Within DD-PBE0 on HSE06 geometries, Rh_Hf in monoclinic HfO2 (P21/c, monoclinic) (charge 0, spin 1/2, about C1 symmetry, nucleus: Hf with 7 O at 2.04 to 2.22 Å, 3.17 Å from the atom with the most spin) is found to have a ∫(ρ↑ − ρ↓) dV over the atom's Voronoi cell of 0.001 electrons.
Within r2SCAN on HSE06 geometries, P on Si's site next to a vacancy of O in HfSiO4 (I41/amd) (charge 0, spin 1/2, about Cs symmetry, nucleus: Hf with 7 O at 2.11 to 2.28 Å, 3.58 Å from the atom with the most spin) (remark: this charge is never the stable one) is found to have a ∫(ρ↑ − ρ↓) dV over the atom's Voronoi cell of 0.198 electrons.
Within HSE, Hg on Ge's site in diamond-cubic Ge (Fd-3m) (at the measured lattice, charge -1, spin 1/2, about Cs symmetry, nucleus: Hg with 4 Ge at 2.50 to 2.59 Å, part of the defect, 2.59 Å from the atom with the most spin) (remark: probably depends on the cell's size; sensitive to the k-mesh) is found to have a ∫(ρ↑ − ρ↓) dV over the atom's Voronoi cell of 0.103 electrons, an integrated s spin density inside the atomic PAW sphere of -0.003 electrons, a site-projected net spin of p character (PAW sphere) of 0.053 electrons and a d-projected spin magnetization within the atom's PAW sphere of 0.016 electrons.
Within r2SCAN on HSE06 geometries, Cr_Sn in rutile O2Sn (P42/mnm, tetragonal) (charge +1, spin 1/2, about D2h symmetry, nucleus: Sn with 6 O at 2.06 to 2.09 Å, 5.87 Å from the atom with the most spin, mean of 4 alike) (remark: the ground state is unsure) is found to have a ∫(ρ↑ − ρ↓) dV over the atom's Voronoi cell of 0.000 electrons.
The Zn_Ga–Mg_Ga pair in 3C-GaP (charge -1, spin 1/2, about Cs symmetry, nucleus: P with 4 Ga at 2.36 to 2.37 Å, 7.54 Å from the atom with the most spin) was studied in DD-PBE0 on HSE06 geometries (remark: probably depends on the cell's size), where its ∫(ρ↑ − ρ↓) dV over the atom's Voronoi cell equals 0.030 electrons.
Within r2SCAN on HSE06 geometries, the La_Zr–La_Zr pair in zircon-type O4SiZr (charge -1, spin 1/2, about Cs symmetry, nucleus: La with 8 O at 2.27 to 2.49 Å, part of the defect, 2.39 Å from the atom with the most spin) is found to have a ∫(ρ↑ − ρ↓) dV over the atom's Voronoi cell of 0.009 electrons.
Within r2SCAN on HSE06 geometries, the N_O–Hf_La pair in A-La2O3 (charge +1, spin 1/2, on the O site with 6 La at a mean 2.73 Å, about C1 symmetry, nucleus: La with 7 O at 2.35 to 2.85 Å, 4.83 Å from the atom with the most spin) (remark: this charge is never the stable one) is found to have a ∫(ρ↑ − ρ↓) dV over the atom's Voronoi cell of 0.002 electrons.
The Va_Y–Va_O pair in cubic O3Y2 (charge -2, spin 1/2, on the Y site with 6 O at a mean 2.28 Å, about C1 symmetry, nucleus: Y with 5 O at 2.22 to 2.30 Å, 4.2 Å from the atom with the most spin) was studied in HSE, where its ∫(ρ↑ − ρ↓) dV over the atom's Voronoi cell equals 0.265 electrons, its integrated s spin density inside the atomic PAW sphere equals 0.017 electrons, its site-projected net spin of p character (PAW sphere) equals 0.048 electrons, its d-projected spin magnetization within the atom's PAW sphere equals 0.054 electrons and its f-projected spin magnetization within the atom's PAW sphere equals 0.003 electrons.
Ir_i in 4H-CSi (P63mc, hexagonal) (4H polytype, charge 0, spin 1/2, about C1 symmetry, nucleus: Ir with 3 C at 1.93 to 2.15 Å and 5 Si at 2.14 to 2.60 Å, part of the defect, 1.93 Å from the atom with the most spin) was studied in r2SCAN on HSE06 geometries, where its ∫(ρ↑ − ρ↓) dV over the atom's Voronoi cell equals 0.238 electrons.
Within HSE, Ag_Hf in HfO4Zr (Pc, monoclinic) (polar orthorhombic phase, Hf and Zr in alternate (001) planes, charge 0, spin 1/2, about C1 symmetry, nucleus: Ag with 5 O at 1.99 to 2.53 Å, part of the defect, 2.53 Å from the atom with the most spin) is found to have a ∫(ρ↑ − ρ↓) dV over the atom's Voronoi cell of 0.041 electrons, an integrated s spin density inside the atomic PAW sphere of -0.001 electrons and a d-projected spin magnetization within the atom's PAW sphere of 0.043 electrons.
Within DD-PBE0 on HSE06 geometries, the C_O–C_O pair in monoclinic O2Zr (charge +1, spin 1/2, on the O site with 3 Zr at a mean 2.09 Å and the O site with 3 Zr at a mean 2.09 Å, about C1 symmetry, nucleus: Zr with 6 O at 2.06 to 2.22 Å and 1 C at 2.38 Å, 2.38 Å from the atom with the most spin) is found to have a ∫(ρ↑ − ρ↓) dV over the atom's Voronoi cell of 0.055 electrons.
The Fe_Ga–Al_Ga pair in monoclinic Ga2O3 (charge +1, spin 2, on the Ga site with 6 O at a mean 2.00 Å and the Ga site with 6 O at a mean 2.00 Å, about C1 symmetry, nucleus: Fe with 6 O at 1.86 to 2.18 Å, part of the defect and with the most spin) was studied in r2SCAN on HSE06 geometries (remark: the ground state is unsure), where its ∫(ρ↑ − ρ↓) dV over the atom's Voronoi cell equals 3.447 electrons.
Ag on Zn's site next to a vacancy of Zn in wurtzite ZnO (P63mc) (charge 0, spin 1/2, about Cs symmetry, nucleus: Zn with 4 O at 1.96 to 1.98 Å, 4.39 Å from the atom with the most spin, mean of 2 alike) was studied in PBEsol on HSE06 geometries (remark: not a gapped ground state in this method), where its ∫(ρ↑ − ρ↓) dV over the atom's Voronoi cell equals 0.003 electrons.
Within r2SCAN on HSE06 geometries, the Zn_Ga–Mn_Ga pair in wurtzite GaN (charge -1, spin 2, about Cs symmetry, nucleus: Mn with 4 N at 1.89 to 2.01 Å, part of the defect and with the most spin) is found to have a ∫(ρ↑ − ρ↓) dV over the atom's Voronoi cell of 3.726 electrons.
C on Al's site next to La on Al's site in α-Al2O3 (R-3c) (charge -2, spin 1/2, about C1 symmetry, nucleus: C with 2 O at 1.41 to 1.43 Å, 1 Al at 2.11 Å and 1 La at 2.78 Å, part of the defect and with the most spin) was studied in r2SCAN on HSE06 geometries, where its ∫(ρ↑ − ρ↓) dV over the atom's Voronoi cell equals 0.722 electrons.
Within r2SCAN on HSE06 geometries, the Mg_Al–B_Al pair in wurtzite AlN (P63mc, hexagonal) (charge 0, spin 1/2, about Cs symmetry, nucleus: N with 1 B at 1.47 Å, 2 Al at 1.90 to 1.91 Å and 1 Mg at 2.12 Å, 3.26 Å from the atom with the most spin) is found to have a ∫(ρ↑ − ρ↓) dV over the atom's Voronoi cell of 0.029 electrons.
Within HSE, substitutional vanadium on the Si site in sinoite (N2OSi2) (charge 0, spin 1/2, about C1 symmetry, nucleus: V with 1 O at 1.75 Å and 3 N at 1.84 to 1.85 Å, part of the defect and with the most spin) is found to have a ∫(ρ↑ − ρ↓) dV over the atom's Voronoi cell of 0.960 electrons, an integrated s spin density inside the atomic PAW sphere of 0.007 electrons, a site-projected net spin of p character (PAW sphere) of 0.007 electrons and a d-projected spin magnetization within the atom's PAW sphere of 0.946 electrons.
The N_i–Bi_Si pair in diamond cubic Si (charge +1, spin 1/2, about Cs symmetry, nucleus: Si with 4 Si at 2.34 to 2.36 Å, 5.73 Å from the atom with the most spin, mean of 2 alike) was studied in DD-PBE0 on HSE06 geometries (remark: sensitive to the k-mesh), where its ∫(ρ↑ − ρ↓) dV over the atom's Voronoi cell equals 0.010 electrons.
Within PBEsol on HSE06 geometries, substitutional vanadium on the Ge site in argutite (GeO2) (charge 0, spin 1/2, about D2h symmetry, nucleus: V with 6 O at 1.91 to 1.92 Å, part of the defect and with the most spin) is found to have a ∫(ρ↑ − ρ↓) dV over the atom's Voronoi cell of 0.944 electrons.
Within DD-PBE0 on HSE06 geometries, the H_i–Si_In pair in ZB InP (charge +1, spin 1/2, about C3v symmetry, nucleus: In with 4 P at 2.54 to 2.59 Å, 6.86 Å from the atom with the most spin, mean of 3 alike) (remark: this charge is never the stable one) is found to have a ∫(ρ↑ − ρ↓) dV over the atom's Voronoi cell of 0.018 electrons.
Within HSE, the Ga_Si–As_Si pair in alpha-quartz O2Si (charge -1, spin 1/2, about C1 symmetry, nucleus: Si with 4 O at 1.60 to 1.63 Å, 2.96 Å from the atom with the most spin) (remark: this charge is never the stable one) is found to have a ∫(ρ↑ − ρ↓) dV over the atom's Voronoi cell of 0.000 electrons, an integrated s spin density inside the atomic PAW sphere of -0.001 electrons, a site-projected net spin of p character (PAW sphere) of -0.002 electrons and a d-projected spin magnetization within the atom's PAW sphere of 0.001 electrons.
Within PBEsol on HSE06 geometries, Pt_Ti in antiferrodistortive O3SrTi (charge -1, spin 1/2, about C1 symmetry, nucleus: Ti with 6 O at 1.79 to 2.03 Å, 3.93 Å from the atom with the most spin) (remark: some of the distortion may be the host's own) is found to have a ∫(ρ↑ − ρ↓) dV over the atom's Voronoi cell of 0.060 electrons.
S_Si in zinc blende GeSi (an ordered alloy, charge +1, spin 1/2, about Td symmetry, nucleus: Ge with 4 Si at 2.40 Å, 6.69 Å from the atom with the most spin, mean of 12 alike) was studied in DD-PBE0 on HSE06 geometries, where its ∫(ρ↑ − ρ↓) dV over the atom's Voronoi cell equals 0.001 electrons.
The Mo_In–Ga_In pair in c-In2O3 (charge +1, spin 1, on the In site with 6 O at a mean 2.18 Å and the In site with 6 O at a mean 2.19 Å, about C1 symmetry, nucleus: Mo with 6 O at 2.00 to 2.17 Å, part of the defect and with the most spin) was studied in DD-PBE0 on HSE06 geometries, where its ∫(ρ↑ − ρ↓) dV over the atom's Voronoi cell equals 1.622 electrons.